{"compound": "monoclinic Al5GaIn2S4Se2Te2", "space_group": "Cm", "method": "HSE06+D3", "enthalpy of mixing ΔH_mix from the Cm end members In2Al5GaTe4S4 and In2Al5GaSe4S4 [meV atom⁻¹]": -0.450}